Computed values

We ran r2SCAN meta-GGA on S at a vacancy trap on the Ti sublattice of TiAlN2 in I41/amd, no. 141 (S-N coordination number 2, one Al leaves its site to form the antisite Al_Ti) and found that its closest S-N contact is 1.68 Å and its d(S–V_Al) with the vacancy at the nearest ideal Al site is 1.14 Å.

We ran r2SCAN meta-GGA on interstitial S diffusion in tungsten mononitride in Pm-3m, no. 221 (resting state: S_N + kicked-out N, values at the highest TS for 3D diffusion, S coordination: 5 N + 4 W, off-lattice host N) and found that its closest S-N contact is 2.03 Å, its closest S-W contact is 2.35 Å and its d(S–V_N) with the vacancy at the nearest ideal N site is 0.98 Å.